When Re4S3Se2Te3 in P3m1 is calculated with rSCAN (remark: doubtful: it includes the strain energy of another functional's geometry), the formation enthalpy is -0.06 eV per atom.
We ran PBE on FeInO₃ in R32 and found that its formation enthalpy is -1.34 eV per atom.
We ran SCAN on B₃GaIn₂Sb₆ in P3m1 (remark: doubtful: it includes the strain energy of another functional's geometry) and found that its formation enthalpy is 0.37 eV per atom.
When H₂LaO₄Y in Pm is calculated with PBEsol, the formation enthalpy is -2.71 eV per atom.
When HfTa3 in P-6m2 is calculated with LDA, the formation enthalpy is 0.30 eV per atom.
We ran PBE on niobium(V) chloride in I4/m (remark: doubtful: it includes the strain energy of another functional's geometry) and found that its formation enthalpy is -1.23 eV per atom. Measurements on NbCl5 (monoclinic, C2/m) find a formation enthalpy of -1.378 eV/atom (298 K).
When HfSe2 in Fm-3m is calculated with LDA, the formation enthalpy is -0.97 eV per atom.
We ran PBE on BiLi₂NbO₆ in Amm2 and found that its formation enthalpy is -1.72 eV per atom.
When AlGa₂N₃ in P6₃mc is calculated with PBEsol, the formation enthalpy is -0.90 eV per atom.
When a two-dimensional crystal of NbS₄W is calculated with WC (remark: doubtful: it includes the strain energy of another functional's geometry), the formation enthalpy is -1.00 eV per atom.
When Al₄As₆In₃N in R3m is calculated with r²SCAN+rVV10 (remark: doubtful: it includes the strain energy of another functional's geometry), the formation enthalpy is -0.33 eV per atom.
When ThCr2Si2-type As₂BaCo₂ is calculated with RPBE, the formation enthalpy is -0.57 eV per atom.